At the transition-state theory on optB88-vdW//r2SCAN+rVV10 level, B2H6 adsorbed on dried amorphous SiO2, with strained, exposed Si and 1.4 free OH per nm² (1.45 nm² cell, gas at 10 Pa) (remark: not checked against measurements; one patch of a glass that a learned potential made; the slab has a lower form) shows a log10 θ_eq of the intact molecule at 250 °C, neglecting reactions of -5.7. At the RPBE at r2SCAN's lattice level, an Al dopant on a Ga site next to a Si dopant on a Ga site in InGaZnO4 (P2/m) (row-ordered Ga/Zn, charge state +1, C1 symmetry (close to Cs)) shows an average Si–O bond length over 4 bonds to the defect Si of 1.666 Å and an average Al–O bond length over 4 bonds to the defect Al of 1.792 Å. According to harmonic transition-state theory on rev-vdW-DF2, bond scission in adsorbed CCCC to give 2 C2* on the Al/Ni-terminated surface of NiAl(110) (remark: this method missed its lab check on barriers) has a log10 k_fwd (s⁻¹) at 200 °C of 5.9, a log10 k_fwd (s⁻¹) at 300 °C of 7.0, a log10 k_fwd (s⁻¹) at 400 °C of 7.8 and a base-10 logarithm of the per-site reverse rate constant in s⁻¹ at 300 °C and unit coverages of 1.6. At the detailed balance with unit sticking on r2SCAN+rVV10//rev-vdW-DF2 level, SiCl3CH3 adsorbed on Si-terminated tetragonal WSi2(112) (remark: the same calculation in rev-vdW-DF2 missed its lab check on binding energies) shows a log10(k_des/s⁻¹) at 200 °C of 11.8, a log10(k_des/s⁻¹) at 300 °C of 12.5 and a log10(k_des/s⁻¹) at 400 °C of 12.9. At the rev-vdW-DF2//r2SCAN+rVV10 level, the reaction N-H* + HfI4 → N-HfI3* + HI at a full inhibitor layer of acetylacetone (enol) (bound by Hacac + NH2* → C5H7O2* + NH3; 3.4 per nm²), less one molecule per cell, on a-Si3N4 with an areal density of 4.3 per nm² for NH2 and 4.3 per nm² for NH (lateral cell area: 1.16 nm²) (remark: not checked against measurements; its edge-sharing tetrahedra may be unusually reactive; one patch of a glass that a learned potential made; the slab has a lower form) shows a reaction energy to the fully separated products, referenced to the separated reactants of 0.34 eV. According to r2SCAN meta-GGA, Ru (P6_3/mmc) (constant hydrostatic P = −2 GPa, tension ∥ [2-1-10], other σ_ij relaxed, σ and ε referenced to the state under P alone) has a lateral strain ε_lat parallel to [0001] at 1% axial extension of -0.2 %, a lateral strain ε_lat parallel to [0001] at 2.5% axial extension of -0.5 %, a lateral strain ε_lat parallel to [0001] at 5% axial extension of -1.0 %, a lateral strain ε_lat parallel to [0001] at 7.5% axial extension of -1.5 %, a lateral strain ε_lat parallel to [0001] at 10% axial extension of -2.1 % and a lateral strain ε_lat parallel to [0001] at 12.5% axial extension of -2.9 %. According to PBEsol ΔSCF on r2SCAN+rVV10 geometries, a surface Hf atom (bonded to 6 O, and to C of the adsorbate; 1.4 Å below the adsorbate-free surface's top heavy atom) beside intact adsorbed acetylacetone (enol) on pristine (-111) facet of m-HfO2 (θ = 0.76 nm⁻²) (remark: its lab check passed, but had no case like this; its calibration, in a metal, may not carry over; at best metastable, as a reacted form is lower; less sure for a transition metal in a compound) has a binding energy E_b of the hafnium 4f7/2 level with respect to the vacuum level of the surface without adsorbates (calibrated to one measured line) of 21.25 eV. At the r2SCAN ΔSCF on r2SCAN+rVV10 geometries level, an N atom (bonded to 3 C and Al) of intact adsorbed AlH3(NMe3) on bare (010) surface of NiSi (space group Pnma, b < a and b < c) (θ = 0.89 nm⁻²) (remark: not checked against measurements; the thin slab distorts; the surface is metastable, as it has a lower form; at best metastable, as a reacted form is lower; the hole is probably overscreened in this small cell) shows a core-level N 1s binding-energy shift (relative to N bonded to 3 C and Al in gaseous AlH3(NMe3), after adding the adsorbate-free surface's work function) of 0.28 eV and a final-state (screening) part of the N 1s shift (relative to N bonded to 3 C and Al in gaseous AlH3(NMe3), after adding the adsorbate-free surface's work function) of -1.78 eV. At the r2SCAN+rVV10 level, a surface Si atom (bonded to 3 Si, and to Cl of the adsorbate; 0.4 Å below the adsorbate-free surface's top heavy atom; one of 2 alike) beside intact adsorbed ZrCl4 on clean Si(100)-p(2×2) with buckled dimers (θ = 0.85 nm⁻²) (remark: partly dissociated, with a bond stretched by over 18%; at best metastable, as a reacted form is lower) shows a smallest bond length d(Si–Si) of 2.33 Å, a d_max(Si–Si) of 2.39 Å and a r(Si_surf–Cl_ads) of 2.18 Å. At the harmonic transition-state theory on rev-vdW-DF2 level, the reaction MoOBr3* → MoBr3* + O* on Mo(110) (remark: this method missed its lab check on barriers; a reactant or product has no intact minimum; further bonds break past the saddle) shows a log10 k_fwd (s⁻¹) at 200 °C of 5.5, a log10 k_fwd (s⁻¹) at 300 °C of 6.7 and a log10 k_fwd (s⁻¹) at 400 °C of 7.6. At the CCSD(T)//PBE0-D3(BJ) level, the gas-phase reaction MgCpCl → MgCp + Cl (remark: not checked against measurements) shows a bond dissociation enthalpy, ΔH_298 of 468.9 kJ/mol. According to DFT (PBEsol), the Cu adatom on fcc Cu(111) (non-reconstructed surface) (remark: the same calculation in r2SCAN missed its lab check) has an energy barrier to migration of 0.05 eV and an activation energy of diffusion, formation plus migration of 0.99 eV. At the ωB97X-D3(BJ) level, gaseous MoOCl(NH2) (name: amidochlorooxomolybdenum) (remark: a ground state's spin is unsure) shows a ZPVE of 0.786 eV, a lowest harmonic frequency of 97 cm⁻¹ and a max. harmonic vib. freq. of 3667 cm⁻¹.